| Compound | Space group | Case | Functional | Remark | Result | measured |
|---|---|---|---|---|---|---|
| Cl6 Li1 Rb2 Y1 | Fm-3m, no. 225 | - | DFT (r2SCAN) | - | volume 27.5 Å³ per atom | - |
| In2GeBr2I2 | C2/m | - | SevenNet-l3i5 (machine-learned potential) | - | bulk modulus 12 GPa | - |
| Ge1 Hg1 Li2 S2 Se2 | C2, no. 5 | - | PET-OMAD-S (machine-learned potential) | - | volume 22.4 Å³ per atom | - |
| Ga1 O4 V1 | I-4, no. 82 | - | HSE12 | - | calculated band gap 5.62 eV | - |
| Al1 As1 In1 P1 | Pmm2, no. 25 | on the lattice of InGaPAs | PET-OMAD-S (machine-learned potential) | - | lowest optical phonon at the zone centre (negative if imaginary) 45.24 cm⁻¹ | - |
| CaAuZn2Pb | I4mm | - | optB88-vdW | - | formation energy -0.37 eV per atom | - |
| K2PdH6 | Fm-3m | - | DFT (LDA) | - | shear modulus (Hill average) 9.99 GPa; Young's modulus (Hill average) 25.75 GPa; elastic constant C11 32.73 GPa; elastic constant C12 14.09 GPa; elastic constant C44 10.46 GPa | - |
| Cl6 Hg1 K1 Na1 Pb1 | R3, no. 146 | - | PET-MAD-S 1.6 (machine-learned potential) | - | volume 29.2 Å³ per atom | - |
| Zr2HfN | P63/mmc | on the lattice of Zr2TiN | DFT (PBEsol) | - | calculated band gap 0.00 eV | - |
| GaO | Immm | +3% biaxial strain in the (001) plane | hybrid DFT (HSE06) | - | calculated smallest direct gap 2.673 eV | - |
| rhombohedral Bi | R-3m | -1.6% biaxial strain in the (11-20) plane | hybrid DFT (HSE06) | without LO-TO splitting | highest zone-center phonon 116 cm⁻¹ | unstrained Bi (rhombohedral, R-3m): highest zone-centre phonon 90 cm⁻¹ (single crystal, 300 K, Raman scattering) |
| Cd2 Se1 Te2 Zn1 | I-4m2, no. 119 | - | DFT (r2SCAN) | - | volume 30.8 Å³ per atom | - |
| Sb1 Y2 | P4/nmm, no. 129 | - | hybrid DFT (HSE06) | - | volume 28.1 Å³ per atom | - |
| Pt1 Te5 | Cmmm, no. 65 | at 1.5 GPa | DFT (LDA) | - | density of states within about 0.2 eV of the Fermi level 0.333 states/eV per atom | - |
| CaIr2SiPb | I4mm | - | vdW-DF-cx | - | density of states within about 0.2 eV of the Fermi level 0.311 states/eV per atom | - |
| Ge3 S1 Se2 Sn1 Te1 | Pm, no. 6 | - | r2SCAN+rVV10 | - | hole mass (harmonic mean over directions) 0.617 m_e; highest zone-centre vibration of the computed cell 279.4 cm⁻¹; energy of mixing from SnGe3Se3Te and SnGe3S3Te in the Pm structure 3.314 meV/atom | - |